DFT results

According to r2SCAN meta-GGA, iridium incorporated on the silicon sublattice in epsilon-FeSi-type NiSi (1 in 16) has an electronic density of states near the Fermi level (within about 0.4 eV) of 0.321 states/eV per atom.